First-principles data

Na2ZnGe (sodium zinc germanide) (Cmcm) by r2SCAN meta-GGA → C_abs/V of a small sphere in water (400–700 nm) 11 μm²/μm³, C_abs/V of a small sphere in water (700–1350 nm) 1.6 μm²/μm³
Ni2CoS6 (nickel cobalt sulfide) (C2/m) by r2SCAN+rVV10 → C_abs/V of a small sphere in water (400–700 nm) 16 μm²/μm³, C_abs/V of a small sphere in water (700–1350 nm) 4.9 μm²/μm³
ScMgRhIr intermetallic (F-43m) by r2SCAN meta-GGA → C_abs/V of a small sphere in water (400–700 nm) 23 μm²/μm³, C_abs/V of a small sphere in water (700–1350 nm) 5.9 μm²/μm³
CaPdSn intermetallic (Pnma) by r2SCAN meta-GGA → C_abs/V of a small sphere in water (400–700 nm) 23 μm²/μm³, C_abs/V of a small sphere in water (700–1350 nm) 6.5 μm²/μm³
SrHfCu10 intermetallic (Pmmm) by r2SCAN meta-GGA → C_abs/V of a small sphere in water (400–700 nm) 25 μm²/μm³, C_abs/V of a small sphere in water (700–1350 nm) 3.7 μm²/μm³
VW3Mo2 (Cmmm) by r2SCAN meta-GGA → C_abs/V of a small sphere in water (400–700 nm) 11 μm²/μm³, C_abs/V of a small sphere in water (700–1350 nm) 4.1 μm²/μm³
PtInGa2 (Cmcm) by r2SCAN meta-GGA → C_abs/V of a small sphere in water (400–700 nm) 10 μm²/μm³, C_abs/V of a small sphere in water (700–1350 nm) 3.4 μm²/μm³
La2AgAl4Ge3 (lanthanum silver aluminum germanide) (P-4m2) by r2SCAN meta-GGA → C_abs/V of a small sphere in water (400–700 nm) 14 μm²/μm³, C_abs/V of a small sphere in water (700–1350 nm) 4.1 μm²/μm³